First-principles data

When hydroxylated MgO(111), with 13.1 bridging OH per nm², after replacing 3.3 OH per nm² by F (0.92 nm² cell) is calculated with r2SCAN+rVV10, the q_F from Bader charge analysis, averaged over added F with 3 Mg in the first coordination shell is -0.92 e and the mean F-Mg bond distance for added F coordinated to 3 Mg is 1.989 angstrom.

We ran r2SCAN with HSE06 band edges on a Ni(Al) center in Al7BN8 (space group Cm) (an ordered alloy, on the 4b site with 4 N neighbours at a mean 1.90 Å) (remark: such peaks were too low in GaN; this method missed its lab check on levels) and found that its emission peak energy for radiative electron capture in charge state 0 is 2.03 eV.

When the reaction O-Sb(OEt)2* + H2O + H2O → O-Sb(OH)(OEt)* + EtOH + H2O (co-reactant's ligand exchange; following O-H* + Sb(OEt)3 → O-Sb(OEt)2* + EtOH; the grafted Sb is bonded to one O of the surface) on α-cristobalite SiO2(101) with 4.9 single silanols per nm² (1.63 nm² cell) is calculated with HSE06-D3(BJ)//r2SCAN+rVV10 (remark: not checked against measurements), the energy of co-adsorbing both molecules ahead of reaction (negative when bound) is -1.32 eV, the reaction energy after desorption of the gaseous product, relative to the separated reactants is 0.27 eV, the reaction energy ΔE, separated reactants → separated products, at the most favorable site found is 0.12 eV, the ΔE_rxn from the separated reactants to the adsorbed products, prior to desorption is -0.51 eV and the E_des (both gaseous products together) is 0.78 eV.

We ran PBEsol on HSE06 geometries on F on O's site next to Si on Hf's site in HfSiO4 (space group I41/amd) (charge +2, spin 1/2, about C1 symmetry, nucleus: F with 1 Si at 1.64 Å and 1 Hf at 2.47 Å, part of the defect, 2.82 Å from the atom with the most spin) and found that its Voronoi spin population of the atom is -0.001 electrons.